Simulation summary

[r2SCAN+D4] ZrSi2S6 (P2/m, #10): cell volume per atom = 26.5 Å3/atom
[r²SCAN] PdNbO4 (Pnna, #52): cell volume per atom = 12.5 Å3/atom